Calculated properties

r2SCAN+rVV10 run on amorphous C65Si35 at 2.462 g/cm³ (remark: a learned potential made the glass) finished: Cahill-Watson-Pohl minimum thermal conductivity at room temperature = 1.5 W/mK, κ_min (Cahill-Pohl, high-T limit) = 2.3 W/mK, longitudinal sound velocity = 9.83 km s⁻¹, transverse speed of sound = 5.91 km s⁻¹
HSE run on non-crystalline Al2O3, H interstitial defect (H_i) (remark: this method failed its lab check; a learned potential made the glass) finished: standard deviation of the (+1/0) charge transition level above the VBM across sites = 0.37 eV, standard deviation of the (0/-1) charge transition level above the VBM across sites = 0.29 eV, standard deviation of the (+1/-1) charge transition level above the VBM across sites = 0.21 eV
r2SCAN+rVV10 run on non-crystalline boron-carbon (73 at.% B and 27 at.% C, ρ = 1.938 g/cm³) (remark: a learned potential made the glass) finished: Young's modulus = 214.175 GPa, average coordination number = 4.580, mean bond length = 1.716 Å, E_form = 0.372 eV/atom, p = -7.171 GPa
r2SCAN+rVV10 run on non-crystalline Ta-Al-Ge-O (cation ratio Ta:Al:Ge = 51:26:23) (remark: a learned potential made the glass) finished: material density = 5.871 g/cm^3, Young's modulus = 86.543 GPa, mean coordination of the cations = 4.938, mean bond length = 1.873 Å, E_form = -2.764 eV/atom